Simulation summary

compound	symmetry	case	theory	remark	result
BCl₃ on unpassivated Ge(111) (2×2) with adatoms and rest atoms	-	coverage 0.60 per nm², reacted: split into BCl2 (on Ge) and Cl (on Ge), 1 B-Cl bond opened	rev-vdW-DF2//r2SCAN+rVV10	the same calculation in r2SCAN+rVV10 missed its lab check; other products may be lower	reactive adsorption energy from the gas (negative if exothermic) -0.89 eV
gas-phase dissociative ionization e⁻ + Co(CO)(NO)(thf) → Co(NO)(thf)⁺ + CO + 2 e⁻	-	thf: tetrahydrofuran	ωB97M-V//ωB97X-D3(BJ)	not checked against measurements; spin-contaminated; a ground state's spin is unsure	thermochemical threshold energy at 0 K 7.04 eV
hydroxylated monoclinic ZrO2(-111), with 4.5 bridging OH per nm²	-	Cl atom (bonded to B, and to Zr of the surface; one of 2 alike) of intact adsorbed BCl3, coverage 0.75 per nm²	r2SCAN+rVV10	a bond of the surface opens	bond length Cl-B 1.88 Å; bond length Cl-Zr (to the surface) 2.88 Å; height above the adsorbate-free surface's top heavy atom 1.2 Å
amorphous oxide of In and Ga in the atomic ratio 1:1	-	Ga atom (bonded to 4 O; 2.84 Å from the defect) at interstitial H (charge +1; as a hydroxyl; nearest metals Ga at 2.3 Å, Ga at 2.4 Å, Ga at 2.7 Å, Ga at 2.8 Å and In at 2.9 Å)	LAK on r2SCAN geometries	such values missed their lab check; a learned potential made the glass	quadrupole coupling C_Q of ⁷¹Ga 21.5 MHz
bixbyite In₂O₃	Ia-3	N_O defect, charge +2, spin 1/2, about C1 symmetry, nucleus: In with 5 O at 2.11 to 2.23 Å and 1 N at 2.32 Å, 2.32 Å from the atom with the most spin	r2SCAN on HSE06 geometries	the isotropic part lacks core polarization	isotropic ¹¹⁵In hyperfine coupling a -114 MHz; axial ¹¹⁵In hyperfine coupling b (A∥ = a + 2b) 1.97 MHz
pristine (110) facet of Nb	-	ordered monolayer of the carboxylic acid C11H5F17O2 (R-COOH → RCOO* + ½ H2, R = 1H,1H,2H,2H-perfluorodecyl)	r2SCAN+rVV10 on rev-vdW-DF2 geometries	this kind of calculation missed its lab check; at one density or more, a carboxylate has bent over, and binds through its carbon too	packing density with the lowest energy per molecule (out of 2.61, 3.26 and 3.72) 3.26 molecules/nm²
Hf(NMe2)4 adsorbed on AlN(10-10), with one F on each top Al and one H on each top N	-	molecular adsorption, coverage 1.08 nm⁻²	HSE06-D3//r2SCAN+rVV10	not checked against measurements	adsorption energy (negative if bound) -1.05 eV
cubic GaSb	F-43m	recoil event initiated on the antimony sublattice, 13.1 eV PKA bonded to 4 Ga, 144-atom supercell, 0 K, recoil along [0.75 0.4 1], 54° from the direction to a bonded neighbor, impact parameter 1.4 Å relative to the Sb atom 4.1 Å ahead, single trajectory	r2SCAN	not checked against measurements	potential energy over the perfect crystal's (at the trajectory's highest frame) 11.63 eV